Computed values

[r²SCANh, of the electrons alone, at long wavelengths] Ti3O3F6·H2O in Cmm2: refractive index anisotropy (Δn) = 0.308, index of refraction = 1.682
[DFT (r2SCAN)] LaSnBi intermetallic in Cmcm, (111) surface: E_vac − E_F = 3.7 eV
[r²SCAN+rVV10] lead lutetium manganese telluride (PbLuMn2Te8) in Amm2: magnetization M = 0.0 μB/atom
[r²SCAN, from the optical spectrum] YSc2ON2 in P3m1: intraband plasma frequency = 4.58 eV
[DFT (r2SCAN)] cesium potassium oxide (CsK3O) in Pnma: calculated bandgap energy = 0.0 eV
[DFT (r2SCAN)] molybdenum(IV) oxide (MoO2) in I4_1/a: intermediate-to-maximum principal plasma frequency ratio = 1, solar absorptance of a flat surface = 58 %, luminous transmittance in daylight (200 nm film) = 1 %, −ε_1/ε_2 at 555 nm = 0.00, spectral reflectance at 555 nm = 20 %, difference in %R between polarizations (λ = 555 nm) = 2 points
[r²SCAN, Reuss's bound at 300 K] BeB2S4 in I-4: bulk modulus in the Reuss approximation at room temperature from the r2SCAN meta-GGA = 92.6 GPa
[r²SCAN+U] Cu5ZnTi4Ta4O24 in P222: highest magnetic moment on any atom = 0.70 μB, saturation magnetization = 0.03 T, energy of the lowest non-ferromagnetic order relative to the ferromagnetic state = -3 meV per magnetic atom